Calculated properties

MACE-MPA-0 (machine-learned potential) run on Mn2FeCoC4 in I-4, -1.2% uniaxial strain along [001] finished: average volume per atom = 9.2 Å3/atom
HSE06 run on CoNiGeSi3 in R3m finished: near-Fermi-level density of states (DOS, window half-width ≈ 0.2 eV) = 0.155 states/eV per atom, G_VRH = 68.88 GPa, VRH Young's modulus = 182.3 GPa, elastic constant C11 = 286.5 GPa, elastic constant C12 = 123.8 GPa, elastic constant C13 = 112.1 GPa
LDA run on Hf2TiSiC4 in P3m1, P3m1 order with 30% unlike pairs (remark: doubtful) finished: reciprocal of the direction-averaged inverse hole effective mass = 2.034 mₑ
PBEsol run on Co4CuSn5 in P4/mmm finished: average volume per atom = 15.7 Å3/atom
LDA (VWN) run on LiTaO3 in Pm-3m finished: calculated Eg (direct) = 3.036 eV; vs measured: LiTaO3 (R3c): smallest direct gap 4.9 eV (298 K)
r2SCAN+SOC run on ε-InSe (remark: doubtful: it includes the strain energy of another functional's geometry) finished: ΔE relative to P63/mmc = 0.40 meV per atom
r²SCAN run on SiGeS4 in I-4, -2% biaxial strain in the (100) plane finished: average volume per atom = 22.5 Å3/atom
LDA run on ScAsTe in P4/nmm (remark: without LO-TO splitting) finished: highest optical phonon frequency at Γ = 239 cm^-1
HSE06 run on BaNa2GeSSe3 in Cmc2_1 finished: ρ = 4.015 g/cm³, mean NN distance = 2.522 Å, lattice parameter a = 10.86 Å, lattice parameter b = 9.964 Å, unit-cell parameter c = 8.025 Å
HSE06 run on ZnMn2TiO6 in R3, -1.5% biaxial strain in the (0001) plane finished: average volume per atom = 10.1 Å3/atom
LDA run on Fe4Co4PtNi in Amm2, at 5 gigapascals finished: calculated bandgap energy = 0.00 eV
PBEsol run on FeCoC in P2/m, up-up-down-down magnetic structure finished: largest local spin magnetic moment μ_spin = 1.215 Bohr magnetons, energy referenced to the calculation started from parallel spins = 30.17 meV per Fe atom, near-Fermi-level density of states (DOS, window half-width ≈ 0.4 eV) = 1.056 states/eV per atom
RS-DDH run on C13H12N2O2 in P-1 finished: calculated Eg (direct) = 5.421 eV
rVV10 run on C6H2B2Cl2O4 in P-1, at 2 gigapascals finished: electron band mass = 1.48 mₑ
r²SCAN run on LaRuC2 in Cmcm, +1.5% shear deformation between [001] and [100] finished: near-Fermi-level density of states (DOS, window half-width ≈ 0.2 eV) = 0.515 states/eV per atom, total energy per atom referenced to zero strain = 1.142 meV per atom, shear stress component = 1.725 GPa
rVV10 run on C8H18N2Te4 in C2/m finished: electron band mass = 1.22 mₑ
WC run on Cu4Al4Se7S in Imm2 finished: calculated bandgap energy = 0.90 eV
r2SCAN+D3(BJ) run on In2Se5 in Cc finished: reciprocal of the direction-averaged inverse hole effective mass = 1.430 mₑ
PBEsol run on TaMn2B4 in Immm finished: ΔEf = -0.64 eV atom⁻¹
MACE-MPA-0 (machine-learned potential) run on Pb2ErSbO6 in Fm-3m finished: ΔEf = -2.02 eV atom⁻¹
PBEsol run on Ir4Sb4TeS3 in R3 finished: transverse wave speed cT in a polycrystalline solid = 2.885 km/s, Debye temperature ΘD from the average sound velocity = 356.2 K
MS-PBEl run on Ga4BN2As3 in R3m, using the Ga4BN2P3 cell parameters finished: near-Fermi-level density of states (DOS, window half-width ≈ 0.2 eV) = 0.130 states/eV per atom
GW (G₀W₀@HSE06) run on Pb3CdSe4 in Amm2, at 3 gigapascals finished: lowest photon energy hν with α ≥ 10 μm⁻¹ = 1.932 eV, 589 nm reflectivity = 47.62 %, refractive index at a wavelength of 589 nm = 5.280, refractive index at a wavelength of 193 nm = 1.189, optical constant k at λ = 193 nm = 2.010
HSE06+D3 run on CBr3F3Si in C2/m, using the CCl3F3Si cell parameters finished: calculated bandgap energy = 5.85 eV
RPA@r2SCAN run on LaNi4Ge in Cmmm (remark: doubtful: it includes the strain energy of another functional's geometry) finished: ΔEf = -0.39 eV atom⁻¹
rev-vdW-DF2 run on SnHfBr6 in C2/m finished: G_VRH = 9.59 GPa, VRH Young's modulus = 24.53 GPa, polycrystalline Poisson's ratio ν (Hill average) = 0.278
r2SCAN+D4 run on C30H20 in P-1 (remark: doubtful) finished: electron band mass = 5.32 mₑ
r²SCAN run on CsIF6 in R-3 (remark: doubtful: two programs disagree under PBEsol) finished: optical constant k at λ = 193 nm = 0.000
GW (G₀W₀@HSE06) run on GeHfO3 in R3m finished: calculated Eg (direct) = 5.560 eV
r²SCAN run on Sn2BiSbTe5 in P1 finished: average volume per atom = 34.8 Å3/atom
SevenNet-0 (machine-learned potential) run on NdCuO3 in Pm-3m finished: lowest Γ-point phonon frequency excluding acoustic modes (imaginary reported as negative) = -57.74 cm^-1
r²SCAN run on MnAl in Pm-3m, (110) plane strained biaxially by +0.5% finished: average volume per atom = 14.0 Å3/atom